First-principles data

LAK on r2SCAN geometries predicts that a Ga atom (with a share of the trapped electrons; neighbours O at 1.91, 1.91 and 2.05 Å; nearest metal Ga at 2.47 Å; 2.55 Å from the defect) at interstitial H (charge -1; as a hydroxyl; nearest metals Ga at 2.3 Å, Zn at 2.4 Å, Ga at 2.6 Å, Ga at 3.1 Å and Zn at 3.2 Å) in a-GaZnO (Ga:Zn = 5:1) (remark: such values missed their lab check; a learned potential made the glass; metals trap two of the electrons) has a nuclear quadrupole coupling constant C_Q of ⁷¹Ga of -33.3 MHz and an EFG asymmetry parameter η of 0.37.